Simulation summary

Calculations on an O-site vacancy paired with a C substitutional on O in corundum (Al₂O₃) (charge +1, spin 1/2, about C1 symmetry, nucleus: Al with 4 O at 1.77 to 2.03 Å and 1 C at 1.87 Å, 1.87 Å from the atom with the most spin) with DFT-HSE06 yield a quadrupole coupling eQVzz/h of ²⁷Al of -16.8 MHz, a field-gradient asymmetry η of 0.46, a net spin on the atom (in its Voronoi cell) of 0.005 electrons, a net s spin on the atom (in its PAW sphere) of -0.003 electrons, a net p spin on the atom (in its PAW sphere) of -0.001 electrons and a net d spin on the atom (in its PAW sphere) of 0.005 electrons.